Within optB88-vdW//rev-vdW-DF2, Hf(N(CH3)2)2CpN adsorbed on Hf/N-terminated HfN(100) (remark: the same calculation in rev-vdW-DF2 missed its lab check) is found to have a formation energy (reference phases: Hf(s), CH4(g), NH3(g), H2(g)) of 3.70 eV.
Within optB88-vdW//rev-vdW-DF2, atomic H adsorbed on Al/Co-terminated CoAl(110) precovered with 4.4 AlCl per nm² (surface cell area 0.91 nm²) (remark: the same calculation in rev-vdW-DF2 missed its lab check on clean surfaces) is found to have a formation energy referenced to gas-phase H2 of -0.60 eV and an E_ads − E_ads(clean surface), positive if weaker of 0.08 eV.
Within RPBE//rev-vdW-DF2, atomic H on I-precovered Mo(321) (5.4 I/nm²) (surface cell area 1.11 nm²) (remark: the same calculation in rev-vdW-DF2 missed its lab check on clean surfaces) is found to have a formation energy referenced to gas-phase H2 of -0.38 eV and an E_ads − E_ads(clean surface), positive if weaker of 0.30 eV.
AlBrI3 on the Al-terminated (110) surface of D0₂₃ ZrAl3 was studied in r2SCAN+rVV10//rev-vdW-DF2 (remark: the same calculation in rev-vdW-DF2 missed its lab check; some starts fell apart, so it may be short-lived), where its formation energy (reference phases: Al(s), HBr(g), HI(g), H2(g)) equals -6.26 eV.
cyclo[CH(SiH2)CHCHCHCH] adsorbed on Si-terminated HfSi(210) (axes b < c < a) was studied in optB88-vdW//rev-vdW-DF2 (remark: the same calculation in rev-vdW-DF2 missed its lab check), where its ΔE_f (vs. SiH4(g), CH4(g), H2(g)) equals 4.51 eV.
Within DD-PBE0, interstitial N2 in amorphous Ga-Zn-O (Ga:Zn = 1:1) (mean of sites neighboring voids, ε_F at the CBM, chemical potential set by N2 gas) (remark: a learned potential made the glass; not checked against measurements; without dispersion) is found to have a formation energy of the defect in the 0 charge state of 1.16 eV.
Within HISS, interstitial O in amorphous In-Ga-Zn oxide (In:Ga:Zn = 10:1:1) (at a site where it rests at charge 0 as a peroxide ion, with O bonded to In at 2.17 Å, In at 2.21 Å, and O bonded to In at 2.16 Å, In at 2.24 Å, Fermi level at the conduction band minimum, against ½O2) (remark: a learned potential made the glass; not checked against measurements, and a related check on crystals missed; one site in one model; includes a lasting rearrangement of the glass) is found to have a formation energy of the defect in the 0 charge state of 0.40 eV.
HCO adsorbed on Rh(111) precovered with 1.9 (EtCp) per nm² (1.57 nm² cell) was studied in RPBE//rev-vdW-DF2 (remark: the same calculation in rev-vdW-DF2 missed its lab check on clean surfaces), where its ΔE_f (vs. CH4(g), H2O(g), H2(g)) equals 2.04 eV.
Within HISS, interstitial O near the interfaces of HfO2 on an interfacial SiO2 layer on Si(110) (1.1 Å into the amorphous HfO2 from interface 3, the second interface of SiO2 with HfO2, bonded to 3 Hf + 1 O at charge 0, bonded to 2 Hf at charge -2, Fermi level at the VBM of Si, against O2 molecules) (remark: one site in one model; its depth differs with its charge; not checked against measurements) is found to have a formation energy, charge state -2 of 0.34 eV.
Within HISS, interstitial H near the interface of Al2O3 on In-terminated InAs(001) (0.1 Å into the amorphous Al2O3 from interface 2, the lower cation-terminated (001) face of InAs against Al2O3, bonded to 1 O at charge +1, bonded to 1 O at charge -1, Fermi level at the VBM of InAs, against H2 molecules) (remark: one site in one model; includes a wider rearrangement of the stack; the H stays a proton, with its electrons on the stack's own atoms; a charge may be bound only by the small cell; not checked against measurements) is found to have a formation energy, charge state 0 of -0.41 eV.
SiHCl2(ads) on Si-terminated t-WSi2(112) (O precoverage = 12.9 nm⁻²) (surface cell area 1.24 nm²) was studied in optB88-vdW//rev-vdW-DF2 (remark: the same calculation in rev-vdW-DF2 missed its lab check on clean surfaces; the surface itself rearranges; may include a further rebuilding of the surface), where its ΔE_f (vs. HCl(g), SiH4(g), H2(g)) equals -2.22 eV.
N occupying the oxygen site in amorphous 2:3:1 In-Ga-Zn oxide (O site originally coordinated by Ga (1.98 Å) and three In (2.14, 2.20, 2.28 Å), E_F at the CBM, referenced to ½N2 and ½O2) was studied in HISS (remark: a learned potential made the glass; not checked against measurements, and a related check on crystals missed; one site in one model), where its formation energy of the defect in the +1 charge state equals 5.14 eV.